DFT results

ScGeTe₃ (R3̄) by r2SCAN+D4 → E_form -0.78 eV/atom